compound	space group	system	method	remark	result
P21/c monoclinic phase of HfO2 with Mg dopants at 3.12% of cation sites and charge-neutralizing O vacancies at 1.56% of sites	-	εxx = εyy = -2% referred to the polar phase's (001) plane, this phase's own lowest-energy orientation, one SQS realization, Hf31MgO63	r²SCAN	not checked against measurements	shortest edge of the pseudocubic cell 4.927 Å; middle edge of the pseudocubic cell 5.134 Å; longest edge of the pseudocubic cell 5.361 Å
V_O defect in amorphous InGaZnO4 generated with a cooling rate of 270 K/ps	-	averaged over sites	HSE06 (relaxed in HSE06)	a learned potential made the glass; probably too shallow; leaves out levels buried in the valence band, so may be too shallow; some of its traps are shallow in r2SCAN, and may ionise in a larger cell	filled Kohn-Sham defect level relative to the conduction band minimum (charge 0) -1.47 eV
amorphous oxide of In and Zn in the atomic ratio 1:3	-	O atom (bonded to 2 In and 2 Zn at 1.92 to 2.18 Å) (the higher in coupling of 2 such), sample 1, generated by quenching, no defect introduced	r²SCAN	such values missed their lab check; a learned potential made the glass	quadrupole coupling C_Q of ¹⁷O 1.66 MHz; field-gradient asymmetry η 0.36
1T-HfS2	P-3m1	interstitial Si	r²SCAN+rVV10 with HSE06 band edges	a lower state may be missing; the guest may have taken a host atom's site; not converged with the cell's size; a charge may not be stable	transition level above valence band (+4/+2) 0.73 eV; transition level below conduction band (+4/+2) 1.12 eV
amorphous phase of Al2SiO5	-	reaction Si-O + NH3 → Si-NH2 + H-O of one molecule with one Si-O bond, at one 1.66 Å bond picked as typical, with the attacked Si bonded to 4 O, and the leaving O to 1 Si and 2 Al at angles of 106° and 116° to the bond, with the molecule beside it, before it reacts	r²SCAN+rVV10	a learned potential made the glass; other bonds change too	Bader charge of the attacked Si 3.23 e; Bader charge of the leaving O -1.67 e; Bader charge of the molecule's N -1.44 e; Bader charge of the transferred H 0.50 e
TiSi2	Fddd	He_i, minimum-energy He site, neighbors: 1 Ti and 2 Si, with Si dislodged from host lattice sites	r²SCAN	-	vibrational energy ħω of He in the fixed host (lowest of three modes) 54 meV; vibrational energy ħω of He in the fixed host (middle of three modes) 62 meV; vibrational energy ħω of He in the fixed host (highest of three modes) 109 meV
TiN	Fm-3m	suspended (111)-oriented film, 1.83 nm in thickness,, 15-atomic-layer slab, Ti termination on both surfaces, 300 K, current ∥ [10-1]	r²SCAN	not checked against measurements; magnetic here, unlike the bulk, perhaps spuriously	ballistic conductance per width (Fermi level shifted by -0.2 eV) 14.1 G₀/nm; ballistic conductance per width (Fermi level shifted by -0.1 eV) 14.6 G₀/nm; ballistic conductance per width (Fermi level shifted by +0.1 eV) 16.0 G₀/nm; ballistic conductance per width (Fermi level shifted by +0.2 eV) 17.2 G₀/nm
[TiO(CHO2)(OH)(H2O)3](aq)	-	distorted octahedral, singlet, ligand bound by 1 carboxyl O; ligand, in any protonation state: formate	B3LYP-D4/C-PCM with no outer waters	-	bond length from Ti to the ligand's carboxyl O 2.024 Å; bond length from Ti to oxo 1.647 Å; bond length from Ti to hydroxide 1.871 Å; shortest bond length from Ti to water 2.157 Å; longest bond length from Ti to water 2.485 Å